First-principles data

| compound | symmetry | case | lab value | theory | remark | result |
|---|---|---|---|---|---|---|
| GeRu2 | Pnma, No. 62 | - | - | r²SCAN | - | computed band gap 0.00 eV |
| F6PdZr | Fm-3m, No. 225 | - | - | HSE | - | computed least direct gap 4.53 eV; density 3.55 g/cm³; energy above competing phases -18 meV/atom |
| Cu2HgO4 | I41/a, No. 88 | - | - | r²SCAN+U | - | net moment 0.00 μB/atom |
| CdY2 | I4/mmm, No. 139 | - | - | r²SCAN | - | volume 28.7 Å³/atom |
| Cd2Mg2SeTe3 | P-4m2, No. 115 | - | - | r²SCAN+rVV10 | - | density 4.77 g/cm³; energy above competing phases 22 meV/atom; cohesive energy 2.92 eV/atom |
| Ca7O24SrTi8 | I-4m2, No. 119 | (112)-oriented surface | - | r²SCAN | - | surface energy 1.48 J/m2 |
| RbPd4S2 | Cmmm | - | - | r²SCAN | - | density 6.89 g/cm³; energy above competing phases 36 meV/atom; cohesive energy 3.81 eV/atom; states at Fermi level 0.83 per eV per atom |
| BiO4Pu | I41/amd, No. 141 | - | - | r²SCAN | - | elongation of the equilibrium shape 1.09; flatness of the equilibrium shape 1; share of the equilibrium shape on its main form of face 74 %; mean surface energy of the equilibrium shape 0.436 J/m²; formation energy of a 5 nm particle -2.268 eV per atom; sphericity of the equilibrium shape 0.91 |
| Ba2Hf3S8 | C2/m, No. 12 | - | - | r²SCAN+rVV10 | - | bulk modulus 55 GPa |
| Fe2Ge2Th | I4/mmm, No. 139 | - | - | r²SCAN | - | largest atomic moment 2.62 μB; magnetisation 0.00 T; size of the spin polarisation at Fermi level 0.00 %; lead of parallel spins over the best other order -11 meV per magnetic atom |
| AgCuGeSe3 | Cc, No. 9 | - | - | HSE | - | computed least direct gap 0.45 eV; computed band gap with spin-orbit coupling 0.40 eV |
| AsTe | Fm-3m, No. 225 | - | - | r²SCAN+rVV10 | - | bulk modulus 71 GPa |
| Er5GeS4 | I4/m, No. 87 | - | - | r²SCAN | - | shear modulus 60 GPa; Young's modulus 149 GPa |
| As2BaCo2O8 | R-3, No. 148 | neutral O vacancy (VO) | - | r²SCAN+U | - | change of the net moment by a vacancy 0.00 μB |
| AlCuS4Zn2 | I-42m, No. 121 | - | - | the study of doping limits (r²SCAN+rVV10, against HSE06's band edges) | - | n-type doping limit below the conduction-band bottom 1.32 eV; p-type doping limit above the valence-band top 0.42 eV |
| GeHoIr | Pnma, No. 62 | (101)-oriented surface | - | RPBE | - | adsorption energy of H by RPBE -0.71 eV; adsorption energy of S by RPBE -2.23 eV; adsorption energy of H less that of S by RPBE 1.52 eV |
| AgCu2PSe4 | I-42m, No. 121 | (213)-oriented surface | - | r²SCAN | may be polar | surface energy 0.37 J/m2 |
| MoTe | P63/m, No. 176 | - | - | GGA-PBEsol | - | volume 26.4 Å³/atom |
| Ag16In15OsSe8Te24 | P1, No. 1 | - | - | HSE | - | computed band gap 0.55 eV |
| Al9Ir2Sr | I41/amd, No. 141 | - | - | r²SCAN | - | volume 16.8 Å³/atom |
| CaHfN2 | R-3m, No. 166 | neutral N vacancy (VN) | - | r²SCAN with the RPA's correction | - | energy of a vacancy of N with the RPA's correction 3.68 eV |
| Ca6Ge2O | P21/c, No. 14 | Ni interstitial defect (Ni_i) | - | r²SCAN, against HSE06's band edges | - | defect's donor level, below the conduction-band bottom 0.64 eV; defect's deepest level, from the nearer band edge 0.20 eV |
| HfN4Zr2 | Cmc21, No. 36 | (023)-oriented surface | - | r²SCAN | may be polar | surface energy 1.74 J/m2 |
| B6As | R-3m | - | band gap = 3.2 eV | HSE | - | computed band gap 3.39 eV |
| Ag16CaCd7S32Si8 | Cm, No. 8 | - | - | r²SCANh | - | computed band gap 2.23 eV |
| Nb2Pd3Se8 | Pbam, No. 55 | - | - | r²SCAN | - | energy of formation -0.73 eV/atom |
| HfTiW4 | F-43m, No. 216 | (110)-oriented surface | - | r²SCAN | - | surface energy 3.24 J/m2 |
| GeMoSi | P4/nmm, No. 129 | - | - | r²SCAN | - | shear modulus 171 GPa; Young's modulus 396 GPa |
| Chevrel phase InMo6Se8 | - | - | - | r²SCAN | - | energy of formation -0.58 eV/atom |
| KNaMg3O4 | Cm | - | - | r²SCAN | - | energy of formation -2.35 eV/atom |
| CdP2Sn chalcopyrite | - | - | - | an optimally tuned hybrid (PBE-based, with a spin-orbit correction) | - | computed excess of the least direct gap over the band gap, by the optimally tuned hybrid 0.00 eV |
| Sb2Se4Si | R-3m, No. 166 | - | - | rev-vdW-DF2 | - | energy of formation -0.17 eV/atom |